Compound & Case & Theory & Remark & Defect-induced band shift relative to the Fermi level in cation plane 1 [eV] & Defect-induced band shift relative to the Fermi level in cation plane 2 [eV] & Defect-induced band shift relative to the Fermi level in cation plane 3 [eV] & Defect-induced band shift relative to the Fermi level in cation plane 4 [eV] & Defect-induced band shift relative to the Fermi level in cation plane 5 [eV] & Defect-induced band shift relative to the Fermi level in cation plane 6 [eV] \\
\hline
shorted metal-ferroelectric-metal structure of Pca2_1 Hf0.5Zr0.5O2(001) with Ru(0001) as top and bottom electrodes & 8 cation planes thick, ordered alloy, hcp Ru strained to fit the film, abrupt single-domain model, polarization counted from cubic fluorite, polarized from bottom to top, with one O moved from the film's outermost layer into the electrode at the bottom interface, one per 79 Å², neutral cell, planes counted from the interface that the polarization points away from & r2SCAN+rVV10 & not checked against measurements; the electrode is strained by up to 5.9% & -0.08 & -0.11 & -0.11 & -0.08 & -0.05 & -0.02 \\
a shorted capacitor of wurtzite Al0.67Sc0.33N (0001) between Pt(111) electrodes & 8 cation planes thick, ordered alloy with zigzag chains of the rarer cation, fcc Pt strained to fit the film, abrupt single-domain model, polarized from bottom to top, with one N vacancy in the layer of cation plane 6 from the bottom, one per 55 Å², neutral cell, planes counted from the interface that the polarization points away from & r2SCAN+rVV10 & not checked against measurements & -0.14 & -0.28 & -0.47 & -0.63 & -0.71 & -0.90 \\
a shorted capacitor of wurtzite Al0.67Sc0.33N (0001) between Al(111) electrodes & 8 cation planes thick, ordered alloy with zigzag chains of the rarer cation, fcc Al strained to fit the film, abrupt single-domain model, polarized from bottom to top, with one N vacancy in the layer of cation plane 7 from the bottom, one per 55 Å², neutral cell, planes counted from the interface that the polarization points away from & r2SCAN+rVV10 & not checked against measurements; an electrode reconstructed & -0.06 & -0.14 & -0.25 & -0.39 & -0.49 & -0.54 \\